First-principles data

Nb substituting for Ta in amorphous Ir45Ta55 (averaged over sites) was studied in DFT-r2SCAN (remark: not checked against measurements; a learned potential made the glass; only 2 sites gave a value), where its substitution energy (against bulk Nb and bulk Ta) equals 0.13 eV.

Within r²SCAN+rVV10, Sr/W co-substituted Pca2₁ HfO2 (Sr on 6.25% of cation sites, W on 6.25% of cation sites) (fully relaxed Hf28Sr2W2O64 supercell, one special quasi-random structure) is found to have an effective coordination number of O of 3.2 and a mean bond length of O of 2.116 Å.

Within DFT-r2SCAN, the V_Sc–Zr_Sc center in cubic scandium oxide (charge state -2, on the Sc site with 6 O neighbors at 2.12 Å and the Sc site with 6 O neighbors at 2.08–2.16 Å) (remark: such values missed their lab check, which had only other elements) is found to have an initial-state Sc 2p binding-energy shift from the perfect crystal (mean over 2 atoms 2.8 Å from the defect's centre) of -0.65 eV, an initial-state Sc 2p binding-energy shift from the perfect crystal (mean over 2 atoms 4.2 Å from the defect's centre) of -0.77 eV and an initial-state Sc 2p binding-energy shift from the perfect crystal (one atom 4.8 Å from the defect's centre) of -0.78 eV.

A Li_Zr center in monoclinic zirconia in P21/c (charge state -1) was studied in DFT-r2SCAN, where its Bader charge of Zr (one atom 3.2 Å from the defect's centre) equals 2.66 e, its Bader charge of Zr (one atom 3.3 Å from the defect's centre) equals 2.64 e, its Bader charge of Zr (mean over 2 atoms 3.5 Å from the defect's centre) equals 2.66 e, its Bader charge of O (one atom 3.5 Å from the defect's centre) equals -1.30 e, its Bader charge of O (mean over 2 atoms 3.6 Å from the defect's centre) equals -1.30 e and its Bader charge of Zr (one atom 3.6 Å from the defect's centre) equals 2.63 e.

polar orthorhombic (Pca21) Hf0.5Zr0.5O2 with Al on 6.25% of the cation sites and Ta on 6.25% of the cation sites ((001) film at 0% biaxial strain, one quasi-random Hf14Zr14Al2Ta2O64 cell, uniform polarization reversal with the polar and spacer layers swapping roles) was studied in HSE06 on r²SCAN+rVV10 geometries, where its computed band gap (at the transition state) equals 5.40 eV.

A Cu_i center in luzonite Ga3AlAs4 in P-43m (ordered alloy) was studied in DFT-HSE06 (remark: the guest may have taken a host atom's site), where its distance from the Cu atom to its nearest neighbour, As (charge -1) equals 2.30 Å.

a 180° domain wall of (010) orientation in Hf0.806Ti0.194O2 in its polar orthorhombic Pca2_1 structure (wall without reversal of the tetragonal pattern, polar layer facing polar layer, one random supercell of 216 sites) was studied in r²SCAN+rVV10, where its mean bond length of Hf (inside a domain) equals 2.140 Å, its mean bond length of Ti (inside a domain) equals 2.057 Å, its mean bond length of Hf (at the wall) equals 2.155 Å and its mean bond length of Ti (at the wall) equals 1.998 Å.

gaseous CuF(hfac) (name: fluoro(hexafluoroacetylacetonato)copper) was studied in r²SCAN-D4//ωB97X-D3(BJ) (remark: not checked against measurements; the double hybrid and the other functionals disagree), where its vertical electron affinity equals 2.57 eV and its anion vertical detachment energy equals 3.82 eV.

an O vacancy with 2 N in place of 2 O beside it near the interface of amorphous HfO2 on monolayer MoS2 (in the amorphous HfO2, 1.1 Å away from interface 1) was studied in HSE06+D3(BJ) (remark: one site in one model; this method missed its lab check), where its isotropic N-14 hyperfine coupling of the atom with the most spin (charge state +1) equals 17.7 MHz.

Within LAK with a full core hole on r²SCAN geometries, an O atom (neighbours Ga at 1.89 Å (which has 4 O), Ga at 1.90 Å (4 O), Ga at 1.96 Å (4 O)) in a-GaZnO (Ga:Zn = 5:1) (pristine, quenched model 4, 1 eV broadening, energies calibrated against the measured ZnO peak) (remark: such values missed their lab check; a learned potential made the glass) is found to have an onset of the O K-edge absorption (where the cross-section reaches 0.25 Mb) of 532.88 eV, a centroid of the O K-edge absorption (over 528 to 548 eV) of 538.58 eV, a peak energy of the O K-edge absorption (1st of 2 peaks) of 534.3 eV and a peak energy of the O K-edge absorption (2nd of 2 peaks) of 539.8 eV.

a ferroelectric Pca2_1 HfO2(111) film sandwiched between Ru(0001) electrodes under short-circuit conditions (6 cation planes thick, hcp Ru strained to fit the film, abrupt single-domain model, polarization counted from cubic fluorite, with 1/2 F added for each outermost cation at its top interface, at the top electrode) was studied in PBEsol with a finer k-mesh on r²SCAN+rVV10 geometries (remark: the same calculation in r2SCAN+rVV10 missed its lab check; includes any change in the interface's bonding), where its change in the electron barrier on polarization switching (pointing away from the electrode minus toward it) equals 0.29 eV.

an N dangling bond backed by two Al and one Ga, with the N replaced by S, near the SiO2/polar Al0.25Ga0.75N interfaces (d = 1.0 Å into Al0.25Ga0.75N, interface 2: N-polar Al0.25Ga0.75N(000-1)/SiO2) was studied in DFT-HSE06 (remark: one site in one model; this method missed its lab check), where its transition level above valence band of Al0.25Ga0.75N (+1/0) equals 0.10 eV.